First-principles data

amorphous In-Ga-Zn oxide (In:Ga:Zn = 2:1:2), Zn atom (bonded to 5 O; 3.73 Å from the defect) at an O vacancy holding one H (charge +1; as H on metal; the missing O was bonded to 2 In, 1 Ga and 1 Zn; nearest metals Zn at 1.9 Å, In at 2.2 Å, Ga at 2.4 Å, In at 2.6 Å and Zn at 3.1 Å) | r²SCAN (remark: not checked against measurements; a learned potential made the glass; without the cell's charged background, about 0.2 eV higher per unit of positive charge; with the core hole its sign may differ) | initial-state ΔBE(Zn 1s) vs. the Zn mean in the defect-free film -0.11 eV | Zn 1s BE shift (initial state only, same atom, defective minus pristine) 0.00 eV
amorphous Ga-Zn oxide (Ga:Zn = 1:5), Zn atom (bonded to 4 O; 3.84 Å from the defect) at interstitial H (charge -1; as H on metal; nearest metals Zn at 1.6 Å, Zn at 1.7 Å, Zn at 2.2 Å, Zn at 2.8 Å and Zn at 3.2 Å) | r²SCAN (remark: not checked against measurements; a learned potential made the glass; usually not the lowest form at this charge; includes a lasting rearrangement of the glass; without the cell's charged background, about 0.2 eV higher per unit of positive charge; with the core hole its sign may differ) | initial-state ΔBE(Zn 1s) vs. the Zn mean in the defect-free film 0.36 eV | Zn 1s BE shift (initial state only, same atom, defective minus pristine) 0.10 eV
amorphous InGaZnO4, Zn atom (bonded to 4 O; to 5 O without the defect; 2.33 Å from the defect) at an O vacancy holding one H (charge +1; as H on metal; the missing O was bonded to 1 In and 2 Zn; nearest metals Zn at 2.0 Å, In at 2.1 Å, Zn at 2.3 Å, Ga at 2.8 Å and Ga at 3.0 Å) | r²SCAN (remark: not checked against measurements; a learned potential made the glass; without the cell's charged background, about 0.2 eV higher per unit of positive charge; with the core hole its sign may differ) | initial-state ΔBE(Zn 1s) vs. the Zn mean in the defect-free film 0.43 eV | Zn 1s BE shift (initial state only, same atom, defective minus pristine) 0.46 eV
a-InZnO (In:Zn = 2:1), Zn atom (bonded to 4 O; 2.74 Å from the defect) at interstitial H (charge -1; as H on metal; nearest metals Zn at 1.7 Å, In at 2.0 Å, Zn at 2.7 Å, In at 2.8 Å and In at 3.2 Å) | r²SCAN (remark: not checked against measurements; a learned potential made the glass; usually not the lowest form at this charge; without the cell's charged background, about 0.2 eV higher per unit of positive charge; with the core hole its sign may differ) | initial-state ΔBE(Zn 1s) vs. the Zn mean in the defect-free film -0.07 eV | Zn 1s BE shift (initial state only, same atom, defective minus pristine) 0.08 eV
amorphous phase of In-Ga-Zn-O with 1:1:4 cation stoichiometry, Zn atom (bonded to 5 O; 2.48 Å from the defect) at interstitial H (charge +1; as a hydroxyl; nearest metals Zn at 2.5 Å, Zn at 2.5 Å, In at 2.6 Å, Zn at 2.7 Å and In at 2.7 Å) | r²SCAN (remark: not checked against measurements; a learned potential made the glass; includes a lasting rearrangement of the glass; without the cell's charged background, about 0.2 eV higher per unit of positive charge; with the core hole its sign may differ) | initial-state ΔBE(Zn 1s) vs. the Zn mean in the defect-free film -0.25 eV | Zn 1s BE shift (initial state only, same atom, defective minus pristine) 0.07 eV
amorphous phase of In-Ga-Zn-O with 5:1:3 cation stoichiometry, Zn atom (bonded to 4 O; 2.80 Å from the defect) at interstitial H (charge -1; as H on metal; nearest metals In at 1.8 Å, Ga at 2.0 Å, Ga at 2.6 Å, Zn at 2.8 Å and In at 3.4 Å) | r²SCAN (remark: not checked against measurements; a learned potential made the glass; usually not the lowest form at this charge; without the cell's charged background, about 0.2 eV higher per unit of positive charge; with the core hole its sign may differ) | initial-state ΔBE(Zn 1s) vs. the Zn mean in the defect-free film 0.22 eV | Zn 1s BE shift (initial state only, same atom, defective minus pristine) -0.08 eV
amorphous phase of In-Ga-Zn-O with 5:1:6 cation stoichiometry, Zn atom (bonded to 4 O; 3.75 Å from the defect) at an O vacancy (charge +2; the missing O was bonded to 1 In and 3 Zn; nearest metals Zn at 1.8 Å, Zn at 2.4 Å, Zn at 2.5 Å, Zn at 2.9 Å and In at 3.2 Å) | r²SCAN (remark: not checked against measurements; a learned potential made the glass; without the cell's charged background, about 0.2 eV higher per unit of positive charge; with the core hole its sign may differ) | initial-state ΔBE(Zn 1s) vs. the Zn mean in the defect-free film 0.33 eV | Zn 1s BE shift (initial state only, same atom, defective minus pristine) 0.26 eV
amorphous phase of In-Ga-Zn-O with 1:2:1 cation stoichiometry, Zn atom (bonded to 4 O; 3.92 Å from the defect) at an O vacancy (charge 0; the missing O was bonded to 1 In, 2 Ga and 1 Zn; nearest metals In at 1.4 Å, Ga at 1.8 Å, Zn at 2.5 Å, Ga at 2.5 Å and Ga at 3.5 Å) | r²SCAN (remark: not checked against measurements; a learned potential made the glass; with the core hole its sign may differ) | initial-state ΔBE(Zn 1s) vs. the Zn mean in the defect-free film 0.03 eV | Zn 1s BE shift (initial state only, same atom, defective minus pristine) -0.01 eV
a-GaZnO (Ga:Zn = 1:1), Zn atom (bonded to 4 O; 3.29 Å from the defect) at an O vacancy (charge 0; the missing O was bonded to 2 Ga and 1 Zn; nearest metals Ga at 1.4 Å, Zn at 1.8 Å, Ga at 2.1 Å, Ga at 3.3 Å and Zn at 3.3 Å) | r²SCAN (remark: not checked against measurements; a learned potential made the glass; with the core hole its sign may differ) | initial-state ΔBE(Zn 1s) vs. the Zn mean in the defect-free film 0.60 eV | Zn 1s BE shift (initial state only, same atom, defective minus pristine) 0.06 eV
a-InZnO (In:Zn = 1:3), Zn atom (bonded to 5 O; to 4 O without the defect; 2.91 Å from the defect) at an O vacancy (charge +2; the missing O was bonded to 1 In and 4 Zn; nearest metals Zn at 2.0 Å, Zn at 2.0 Å, In at 2.3 Å, Zn at 2.8 Å and Zn at 2.9 Å) | r²SCAN (remark: not checked against measurements; a learned potential made the glass; without the cell's charged background, about 0.2 eV higher per unit of positive charge; with the core hole its sign may differ) | initial-state ΔBE(Zn 1s) vs. the Zn mean in the defect-free film 0.41 eV | Zn 1s BE shift (initial state only, same atom, defective minus pristine) 0.08 eV
amorphous In-Ga-Zn oxide (In:Ga:Zn = 1:3:2), Zn atom (bonded to 4 O; 3.49 Å from the defect) at an O vacancy holding one H (charge -1; as H on metal; the missing O was bonded to 1 In, 1 Ga and 2 Zn; nearest metals Zn at 1.4 Å, Ga at 1.6 Å, Zn at 2.3 Å, In at 2.4 Å and Ga at 3.4 Å) | r²SCAN (remark: not checked against measurements; a learned potential made the glass; it may ionize in a larger cell; metals trap two of the electrons, and in HSE06 such forms are almost never as stable as charge +1; without the cell's charged background, about 0.2 eV higher per unit of positive charge; with the core hole its sign may differ) | initial-state ΔBE(Zn 1s) vs. the Zn mean in the defect-free film -0.05 eV | Zn 1s BE shift (initial state only, same atom, defective minus pristine) -0.05 eV
a-GaZnO (Ga:Zn = 1:2), Zn atom (bonded to 3 O and 1 H; to 4 O without the defect; 1.76 Å from the defect) at interstitial H (charge -1; as H on metal; nearest metals Zn at 1.6 Å, Zn at 1.8 Å, Zn at 2.8 Å, Zn at 3.2 Å and Ga at 3.3 Å) | r²SCAN (remark: not checked against measurements; a learned potential made the glass; usually not the lowest form at this charge; includes a lasting rearrangement of the glass; without the cell's charged background, about 0.2 eV higher per unit of positive charge; with the core hole its sign may differ) | initial-state ΔBE(Zn 1s) vs. the Zn mean in the defect-free film 0.05 eV | Zn 1s BE shift (initial state only, same atom, defective minus pristine) 0.19 eV
amorphous In-Ga-Zn oxide (In:Ga:Zn = 2:1:1), Zn atom (bonded to 4 O; 3.96 Å from the defect) at interstitial H (charge +1; as a hydroxyl; nearest metals Zn at 2.3 Å, Ga at 2.4 Å, Zn at 2.9 Å, Zn at 3.0 Å and In at 3.0 Å) | r²SCAN (remark: not checked against measurements; a learned potential made the glass; the structure isn't a minimum in HSE06; without the cell's charged background, about 0.2 eV higher per unit of positive charge; with the core hole its sign may differ) | initial-state ΔBE(Zn 1s) vs. the Zn mean in the defect-free film -0.50 eV | Zn 1s BE shift (initial state only, same atom, defective minus pristine) -0.03 eV
amorphous phase of In-Ga-Zn-O with 1:3:6 cation stoichiometry, Zn atom (bonded to 4 O; 3.14 Å from the defect) at an O vacancy (charge 0; the missing O was bonded to 2 Ga and 1 Zn; nearest metals Ga at 1.3 Å, Ga at 1.7 Å, Zn at 2.3 Å, Ga at 3.1 Å and Zn at 3.1 Å) | r²SCAN (remark: not checked against measurements; a learned potential made the glass; with the core hole its sign may differ) | initial-state ΔBE(Zn 1s) vs. the Zn mean in the defect-free film 0.02 eV | Zn 1s BE shift (initial state only, same atom, defective minus pristine) -0.02 eV
amorphous phase of In-Ga-Zn-O with 1:1:2 cation stoichiometry, Zn atom (with a share of the trapped electrons; neighbours O at 1.91, 1.95 and 2.02 Å; nearest metal In at 2.60 Å; 2.06 Å from the defect) at an O vacancy holding one H (charge -1; as H on metal; the missing O was bonded to 2 Ga and 1 Zn; nearest metals In at 1.8 Å, Zn at 2.1 Å, Ga at 2.7 Å, In at 3.0 Å and Ga at 3.1 Å) | r²SCAN (remark: not checked against measurements; a learned potential made the glass; it may ionize in a larger cell; metals trap two of the electrons, and in HSE06 such forms are almost never as stable as charge +1; without the cell's charged background, about 0.2 eV higher per unit of positive charge; with the core hole its sign may differ) | initial-state ΔBE(Zn 1s) vs. the Zn mean in the defect-free film 0.23 eV | Zn 1s BE shift (initial state only, same atom, defective minus pristine) 0.43 eV
amorphous phase of In-Ga-Zn-O with 1:4:1 cation stoichiometry, Zn atom (neighbours O at 1.91, 1.99 and 2.03 Å; H at 1.72 Å; nearest metal Ga at 3.12 Å; 1.72 Å from the defect) at an O vacancy holding one H (charge +1; as H on metal; the missing O was bonded to 1 In and 2 Ga; nearest metals Zn at 2.0 Å, In at 2.3 Å, Ga at 2.7 Å, Ga at 3.1 Å and Ga at 3.4 Å) | r²SCAN (remark: not checked against measurements; a learned potential made the glass; includes a lasting rearrangement of the glass; without the cell's charged background, about 0.2 eV higher per unit of positive charge; with the core hole its sign may differ) | initial-state ΔBE(Zn 1s) vs. the Zn mean in the defect-free film 0.44 eV | Zn 1s BE shift (initial state only, same atom, defective minus pristine) -0.02 eV
amorphous In-Zn oxide (In:Zn = 1:1), Zn atom (bonded to 5 O; 2.48 Å from the defect) at interstitial H (charge +1; as a hydroxyl; nearest metals Zn at 2.3 Å, Zn at 2.5 Å, In at 2.7 Å, Zn at 2.7 Å and In at 2.9 Å) | r²SCAN (remark: not checked against measurements; a learned potential made the glass; includes a lasting rearrangement of the glass; without the cell's charged background, about 0.2 eV higher per unit of positive charge; with the core hole its sign may differ) | initial-state ΔBE(Zn 1s) vs. the Zn mean in the defect-free film -0.13 eV | Zn 1s BE shift (initial state only, same atom, defective minus pristine) 0.13 eV
amorphous In-Ga-Zn oxide (In:Ga:Zn = 3:1:1), Zn atom (bonded to 4 O; 3.49 Å from the defect) at an O vacancy (charge +2; the missing O was bonded to 3 In; nearest metals In at 2.1 Å, In at 2.2 Å, In at 2.3 Å, In at 3.2 Å and In at 3.3 Å) | r²SCAN (remark: not checked against measurements; a learned potential made the glass; without the cell's charged background, about 0.2 eV higher per unit of positive charge; with the core hole its sign may differ) | initial-state ΔBE(Zn 1s) vs. the Zn mean in the defect-free film 0.12 eV | Zn 1s BE shift (initial state only, same atom, defective minus pristine) 0.07 eV
amorphous phase of In-Ga-Zn-O with 4:2:3 cation stoichiometry, Zn atom (bonded to 4 O; 2.32 Å from the defect) at interstitial H (charge +1; as a hydroxyl; nearest metals Zn at 2.3 Å, In at 2.6 Å, In at 2.6 Å, Zn at 2.6 Å and In at 3.0 Å) | r²SCAN (remark: not checked against measurements; a learned potential made the glass; the structure isn't a minimum in HSE06; includes a lasting rearrangement of the glass; without the cell's charged background, about 0.2 eV higher per unit of positive charge; with the core hole its sign may differ) | initial-state ΔBE(Zn 1s) vs. the Zn mean in the defect-free film 0.19 eV | Zn 1s BE shift (initial state only, same atom, defective minus pristine) -0.03 eV
amorphous In-Ga-Zn oxide (In:Ga:Zn = 2:1:3), Zn atom (bonded to 5 O; 3.28 Å from the defect) at an O vacancy holding one H (charge +1; as H on metal; the missing O was bonded to 1 In, 1 Ga and 2 Zn; nearest metals Ga at 1.8 Å, Zn at 2.0 Å, Zn at 2.4 Å, In at 2.6 Å and Zn at 3.5 Å) | r²SCAN (remark: not checked against measurements; a learned potential made the glass; without the cell's charged background, about 0.2 eV higher per unit of positive charge; with the core hole its sign may differ) | initial-state ΔBE(Zn 1s) vs. the Zn mean in the defect-free film 0.23 eV | Zn 1s BE shift (initial state only, same atom, defective minus pristine) 0.02 eV
amorphous In-Zn oxide (In:Zn = 5:1), Zn atom (bonded to 5 O; 3.11 Å from the defect) at interstitial H (charge -1; as a hydroxyl; nearest metals In at 2.6 Å, In at 2.7 Å, In at 2.8 Å, In at 2.9 Å and In at 2.9 Å) | r²SCAN (remark: not checked against measurements; a learned potential made the glass; it may ionize in a larger cell; metals trap two of the electrons, and in HSE06 such forms are almost never as stable as charge +1; includes a lasting rearrangement of the glass; without the cell's charged background, about 0.2 eV higher per unit of positive charge; with the core hole its sign may differ) | initial-state ΔBE(Zn 1s) vs. the Zn mean in the defect-free film 0.31 eV | Zn 1s BE shift (initial state only, same atom, defective minus pristine) 0.18 eV
amorphous phase of In-Ga-Zn-O with 3:1:2 cation stoichiometry, Zn atom (neighbours O at 1.87, 1.92, 2.02 and 2.05 Å; nearest metal In at 2.92 Å), defect-free, quenched sample 6 | r²SCAN (remark: not checked against measurements; a learned potential made the glass) | initial-state ΔBE(Zn 1s) vs. the Zn mean in the defect-free film 0.35 eV
amorphous phase of In-Ga-Zn-O with 3:2:1 cation stoichiometry, Zn atom (bonded to 5 O; 3.48 Å from the defect) at an O vacancy (charge 0; the missing O was bonded to 3 In and 1 Ga; nearest metals In at 1.4 Å, Ga at 2.1 Å, In at 2.3 Å, In at 2.6 Å and Zn at 3.3 Å) | r²SCAN (remark: not checked against measurements; a learned potential made the glass; it may ionize in a larger cell; with the core hole its sign may differ) | initial-state ΔBE(Zn 1s) vs. the Zn mean in the defect-free film -0.01 eV | Zn 1s BE shift (initial state only, same atom, defective minus pristine) -0.06 eV
amorphous phase of In-Ga-Zn-O with 2:3:1 cation stoichiometry, Zn atom (bonded to 3 O and 1 H; to 4 O without the defect; 1.70 Å from the defect) at an O vacancy holding two H (charge 0; as two H on metals; the missing O was bonded to 1 In and 2 Ga; nearest metals Ga at 1.8 Å, In at 2.1 Å, Ga at 2.5 Å, Zn at 3.3 Å and Ga at 3.4 Å) | r²SCAN (remark: not checked against measurements; a learned potential made the glass; with the core hole its sign may differ) | initial-state ΔBE(Zn 1s) vs. the Zn mean in the defect-free film -0.41 eV | Zn 1s BE shift (initial state only, same atom, defective minus pristine) -0.11 eV
amorphous phase of In-Ga-Zn-O with 4:1:1 cation stoichiometry, Zn atom (bonded to 4 O; 3.31 Å from the defect) at interstitial H (charge -1; as H on metal; nearest metals In at 1.8 Å, In at 2.5 Å, In at 2.9 Å, Zn at 3.3 Å and Zn at 3.5 Å) | r²SCAN (remark: not checked against measurements; a learned potential made the glass; usually not the lowest form at this charge; includes a lasting rearrangement of the glass; without the cell's charged background, about 0.2 eV higher per unit of positive charge; with the core hole its sign may differ) | initial-state ΔBE(Zn 1s) vs. the Zn mean in the defect-free film -0.26 eV | Zn 1s BE shift (initial state only, same atom, defective minus pristine) -0.62 eV